{"formula": "GaSb:Sc (F-43m, N_Sc = 5.5×10²⁰ cm⁻³, 3.12% of Ga sites)", "case": "periodic array of neutral dopants, at the undoped r2SCAN+rVV10 lattice, no spin-orbit coupling", "xc": "TASK on r²SCAN geometries", "remark": "not checked against measurements", "impurity scattering potential for electrons (rms matrix element times cell volume) at q = 0.89 Å⁻¹ and 0.14 eV from the conduction band edge [eV Å³]": 84}
{"formula": "Si-substituted BAs (F-43m, B-site dopant fraction 6.25%, dopant concentration 2.3×10²¹ cm⁻³)", "case": "periodic array of neutral dopants, at the undoped r2SCAN lattice, no spin-orbit coupling", "xc": "LAK on r²SCAN geometries", "remark": "not checked against measurements", "impurity scattering potential for electrons (rms matrix element times cell volume) at q = 1.31 Å⁻¹ and 0.22 eV from the conduction band edge [eV Å³]": 35}
{"formula": "cubic SrTiO3 (Pm-3m) containing 2.1×10²¹ cm⁻³ substitutional Ta on Ti sites (12.5% site fraction)", "case": "periodic array of neutral dopants, at the undoped r2SCAN lattice, no spin-orbit coupling", "xc": "LAK on r²SCAN geometries", "remark": "not checked against measurements; forms that distort the whole host were lower", "impurity scattering potential for electrons (rms matrix element times cell volume) at q = 0.80 Å⁻¹ and 0.09 eV from the conduction band edge [eV Å³]": 9}
{"formula": "cubic SrTiO3 (Pm-3m) containing 2.1×10²¹ cm⁻³ substitutional Nb on Ti sites (12.5% site fraction)", "case": "periodic array of neutral dopants, at the undoped r2SCAN lattice, no spin-orbit coupling", "xc": "TASK on r²SCAN geometries", "remark": "not checked against measurements; forms that distort the whole host were lower", "impurity scattering potential for electrons (rms matrix element times cell volume) at q = 0.80 Å⁻¹ and 0.09 eV from the conduction band edge [eV Å³]": 38}
{"formula": "Zn2SnO4 (P4122) with Ti on 6.25% of the Zn sites (1.5×10²¹ cm⁻³)", "case": "periodic array of neutral dopants, site beside 6 O, at the undoped r2SCAN lattice, site symmetry 2, no spin-orbit coupling", "xc": "r2SCAN meta-GGA", "remark": "not checked against measurements", "impurity scattering potential for electrons (rms matrix element times cell volume) at q = 0.81 Å⁻¹ and 1.69 eV from the conduction band edge [eV Å³]": 13}
{"formula": "Zn2SnO4 (P4122) with 6.25% Sb substitution for Zn (1.5×10²¹ cm⁻³)", "case": "periodic array of neutral dopants, site beside 4 O, at the undoped r2SCAN lattice, site symmetry 2, no spin-orbit coupling", "xc": "r2SCAN meta-GGA", "remark": "not checked against measurements", "impurity scattering potential for electrons (rms matrix element times cell volume) at q = 0.81 Å⁻¹ and 1.69 eV from the conduction band edge [eV Å³]": 150}
{"formula": "MgZnO2:Al (space group Pmc2₁) with Al substituting 12.5% of Mg, [Al_Mg] = 2.6×10²¹ cm⁻³", "case": "ordered alloy, periodic array of neutral dopants, at the undoped r2SCAN lattice, no spin-orbit coupling", "xc": "r2SCAN meta-GGA", "remark": "not checked against measurements", "impurity scattering potential for electrons (rms matrix element times cell volume) at q = 0.96 Å⁻¹ and 1.88 eV from the conduction band edge [eV Å³]": 17}
{"formula": "S-substituted BAs (F-43m, As-site dopant fraction 3.12%, dopant concentration 1.1×10²¹ cm⁻³)", "case": "periodic array of neutral dopants, at the undoped r2SCAN lattice, no spin-orbit coupling", "xc": "TASK on r²SCAN geometries", "remark": "not checked against measurements", "impurity scattering potential for electrons (rms matrix element times cell volume) at q = 0.66 Å⁻¹ and 0.01 eV from the conduction band edge [eV Å³]": 28}
{"formula": "cubic SrTiO3 (Pm-3m) containing 1.0×10²¹ cm⁻³ substitutional Zr on Ti sites (6.25% site fraction)", "case": "periodic array of neutral dopants, at the undoped r2SCAN lattice, no spin-orbit coupling", "xc": "TASK on r²SCAN geometries", "remark": "not checked against measurements; forms that distort the whole host were lower", "impurity scattering potential for electrons (rms matrix element times cell volume) at q = 0.80 Å⁻¹ and 0.09 eV from the conduction band edge [eV Å³]": 70}
{"formula": "SnO2 (P42/mnm) with Mn on 4.17% of the Sn sites (1.1×10²¹ cm⁻³)", "case": "periodic array of neutral dopants, at the undoped r2SCAN lattice, no spin-orbit coupling", "xc": "HSE06 on r²SCAN geometries", "remark": "not checked against measurements", "impurity scattering potential for electrons (rms matrix element times cell volume) at q = 0.65 Å⁻¹ and 1.50 eV from the conduction band edge [eV Å³]": 93}
{"formula": "R3m phase of InGaZnO4 with strontium impurities occupying 6.25% of the zinc lattice sites (7.7×10²⁰ per cm³)", "case": "crystal with Ga and Zn in separate layers, periodic array of neutral dopants, at the undoped r2SCAN lattice, site symmetry m, no spin-orbit coupling", "xc": "TASK on r²SCAN geometries", "remark": "not checked against measurements", "impurity scattering potential for electrons (rms matrix element times cell volume) at q = 0.60 Å⁻¹ and 1.09 eV from the conduction band edge [eV Å³]": 32}
{"formula": "anatase-phase TiO2 (space group I41/amd) with 6.25% of the Ti atoms replaced by Hf (1.8×10²¹ cm⁻³)", "case": "periodic array of neutral dopants, at the undoped r2SCAN lattice, no spin-orbit coupling", "xc": "TASK on r²SCAN geometries", "remark": "not checked against measurements", "impurity scattering potential for electrons (rms matrix element times cell volume) at q = 0.66 Å⁻¹ and 0.12 eV from the conduction band edge [eV Å³]": 38}
{"formula": "MgZnO2:Ga (space group Pmc2₁) with Ga substituting 12.5% of Zn, [Ga_Zn] = 2.6×10²¹ cm⁻³", "case": "ordered alloy, periodic array of neutral dopants, at the undoped r2SCAN lattice, no spin-orbit coupling", "xc": "LAK on r²SCAN geometries", "remark": "not checked against measurements", "impurity scattering potential for electrons (rms matrix element times cell volume) at q = 0.96 Å⁻¹ and 1.88 eV from the conduction band edge [eV Å³]": 24}
{"formula": "Te-substituted AlAs (F-43m, As-site dopant fraction 6.25%, dopant concentration 1.4×10²¹ cm⁻³)", "case": "periodic array of neutral dopants, at the undoped r2SCAN lattice, no spin-orbit coupling", "xc": "HSE06 on r²SCAN geometries", "remark": "not checked against measurements", "impurity scattering potential for electrons (rms matrix element times cell volume) at q = 1.11 Å⁻¹ and 0.00 eV from the conduction band edge [eV Å³]": 86}
{"formula": "InN (P63mc) with O on 6.25% of the N sites (2.0×10²¹ cm⁻³)", "case": "periodic array of neutral dopants, at the undoped r2SCAN lattice, no spin-orbit coupling", "xc": "HSE06 on r²SCAN geometries", "remark": "not checked against measurements", "impurity scattering potential for electrons (rms matrix element times cell volume) at q = 0.55 Å⁻¹ and 1.44 eV from the conduction band edge [eV Å³]": 45}
{"formula": "CdTe:Br (F-43m, N_Br = 2.3×10²⁰ cm⁻³, 1.56% of Te sites)", "case": "periodic array of neutral dopants, at the undoped r2SCAN+rVV10 lattice, no spin-orbit coupling", "xc": "TASK on r²SCAN geometries", "remark": "not checked against measurements", "impurity scattering potential for electrons (rms matrix element times cell volume) at q = 0.42 Å⁻¹ and 0.82 eV from the conduction band edge [eV Å³]": 160}
{"formula": "cubic BN (F-43m) with Se on 1.56% of the N sites (1.3×10²¹ cm⁻³)", "case": "periodic array of neutral dopants, at the undoped r2SCAN lattice, no spin-orbit coupling", "xc": "r2SCAN meta-GGA", "remark": "not checked against measurements", "impurity scattering potential for electrons (rms matrix element times cell volume) at q = 1.74 Å⁻¹ and 0.00 eV from the conduction band edge [eV Å³]": 52}
{"formula": "O-doped 3C-SiC (F-43m) with 3.12% of the Si sites substituted (1.5×10²¹ cm⁻³)", "case": "periodic array of neutral dopants, at the undoped r2SCAN lattice, site symmetry mm2, no spin-orbit coupling", "xc": "TASK on r²SCAN geometries", "remark": "not checked against measurements", "impurity scattering potential for electrons (rms matrix element times cell volume) at q = 1.44 Å⁻¹ and 0.00 eV from the conduction band edge [eV Å³]": 30}
{"formula": "InP:B (F-43m, N_B = 6.1×10²⁰ cm⁻³, 3.12% of In sites)", "case": "periodic array of neutral dopants, at the undoped r2SCAN+rVV10 lattice, no spin-orbit coupling", "xc": "TASK on r²SCAN geometries", "remark": "not checked against measurements", "impurity scattering potential for electrons (rms matrix element times cell volume) at q = 0.93 Å⁻¹ and 0.90 eV from the conduction band edge [eV Å³]": 280}
{"formula": "AlAs:Te (F-43m, N_Te = 3.4×10²⁰ cm⁻³, 1.56% of As sites)", "case": "periodic array of neutral dopants, at the undoped r2SCAN lattice, no spin-orbit coupling", "xc": "r2SCAN meta-GGA", "remark": "not checked against measurements", "impurity scattering potential for electrons (rms matrix element times cell volume) at q = 1.11 Å⁻¹ and 0.00 eV from the conduction band edge [eV Å³]": 86}
{"formula": "MgZnO2:Nb (space group Pmc2₁) with Nb substituting 12.5% of Mg, [Nb_Mg] = 2.6×10²¹ cm⁻³", "case": "ordered alloy, periodic array of neutral dopants, at the undoped r2SCAN lattice, no spin-orbit coupling", "xc": "LAK on r²SCAN geometries", "remark": "not checked against measurements", "impurity scattering potential for electrons (rms matrix element times cell volume) at q = 0.96 Å⁻¹ and 1.88 eV from the conduction band edge [eV Å³]": 21}
{"formula": "BP:S (F-43m, N_S = 6.7×10²⁰ cm⁻³, 1.56% of P sites)", "case": "periodic array of neutral dopants, at the undoped r2SCAN lattice, no spin-orbit coupling", "xc": "TASK on r²SCAN geometries", "remark": "not checked against measurements", "impurity scattering potential for electrons (rms matrix element times cell volume) at q = 0.69 Å⁻¹ and 0.04 eV from the conduction band edge [eV Å³]": 14}
{"formula": "InP (F-43m) with Ga on 6.25% of the In sites (1.2×10²¹ cm⁻³)", "case": "periodic array of neutral dopants, at the undoped r2SCAN+rVV10 lattice, no spin-orbit coupling", "xc": "LAK on r²SCAN geometries", "remark": "not checked against measurements", "impurity scattering potential for electrons (rms matrix element times cell volume) at q = 1.07 Å⁻¹ and 0.81 eV from the conduction band edge [eV Å³]": 33}
{"formula": "2H-MoSe2 (P63/mmc) with Te on 1% of the Se sites (3.2×10²⁰ cm⁻³)", "case": "bulk layered crystal, periodic array of neutral dopants, at the undoped r2SCAN+rVV10 lattice, no spin-orbit coupling", "xc": "LAK on r²SCAN+rVV10 geometries", "remark": "not checked against measurements", "impurity scattering potential for electrons (rms matrix element times cell volume) at q = 0.76 Å⁻¹ and 0.00 eV from the conduction band edge [eV Å³]": 7}
{"formula": "4H polytype of SiC (P6₃mc) with vanadium substituted for 6.25% of its silicon atoms (3.0×10²¹ dopants per cm³)", "case": "periodic array of neutral dopants, site beside 4 C (quasi-cubic), at the undoped r2SCAN lattice, no spin-orbit coupling", "xc": "HSE06 on r²SCAN geometries", "remark": "not checked against measurements", "impurity scattering potential for electrons (rms matrix element times cell volume) at q = 1.18 Å⁻¹ and 0.00 eV from the conduction band edge [eV Å³]": 21}
{"formula": "diamond (Fd-3m) with Sn on 0.781% of the C sites (1.4×10²¹ cm⁻³)", "case": "periodic array of neutral dopants, at the undoped r2SCAN lattice, no spin-orbit coupling", "xc": "TASK on r²SCAN geometries", "remark": "not checked against measurements", "impurity scattering potential for electrons (rms matrix element times cell volume) at q = 0.88 Å⁻¹ and 0.00 eV from the conduction band edge [eV Å³]": 12}
{"formula": "ZnO (P63mc) with Cd on 1.39% of the Zn sites (5.9×10²⁰ cm⁻³)", "case": "periodic array of neutral dopants, at the undoped r2SCAN lattice, no spin-orbit coupling", "xc": "r2SCAN meta-GGA", "remark": "not checked against measurements", "impurity scattering potential for electrons (rms matrix element times cell volume) at q = 0.40 Å⁻¹ and 0.54 eV from the conduction band edge [eV Å³]": 40}
{"formula": "heavily Si-doped diamond (Fd-3m, doping concentration 2.8 × 10²¹ cm⁻³, 1.56% of C lattice sites)", "case": "periodic array of neutral dopants, at the undoped r2SCAN lattice, no spin-orbit coupling", "xc": "r2SCAN meta-GGA", "remark": "not checked against measurements", "impurity scattering potential for electrons (rms matrix element times cell volume) at q = 0.88 Å⁻¹ and 0.00 eV from the conduction band edge [eV Å³]": 25}
{"formula": "chlorine-doped rutile GeO2 (P42/mnm), 1.04% O-site substitution, 7.5×10²⁰ cm⁻³", "case": "periodic array of neutral dopants, at the undoped r2SCAN lattice, no spin-orbit coupling", "xc": "r2SCAN meta-GGA", "remark": "not checked against measurements", "impurity scattering potential for electrons (rms matrix element times cell volume) at q = 0.62 Å⁻¹ and 1.07 eV from the conduction band edge [eV Å³]": 87}
{"formula": "Si3Ge (P-4m2) with Bi on 1.56% of the Ge sites (1.9×10²⁰ cm⁻³)", "case": "ordered alloy, periodic array of neutral dopants, at the undoped r2SCAN lattice, no spin-orbit coupling", "xc": "LAK on r²SCAN geometries", "remark": "not checked against measurements", "impurity scattering potential for electrons (rms matrix element times cell volume) at q = 0.40 Å⁻¹ and 0.20 eV from the conduction band edge [eV Å³]": 100}
{"formula": "O-substituted BP (F-43m, P-site dopant fraction 3.12%, dopant concentration 1.3×10²¹ cm⁻³)", "case": "periodic array of neutral dopants, at the undoped r2SCAN lattice, site symmetry 3m, no spin-orbit coupling", "xc": "TASK on r²SCAN geometries", "remark": "not checked against measurements", "impurity scattering potential for electrons (rms matrix element times cell volume) at q = 0.69 Å⁻¹ and 0.04 eV from the conduction band edge [eV Å³]": 91}